Compound	Space group	Method	Remark	Highest phonon wavenumber at q = 0 (without LO–TO splitting) [cm^-1]
AgLa	Pm-3m	CHGNet 0.3.0 (machine-learned potential)	without LO-TO splitting	69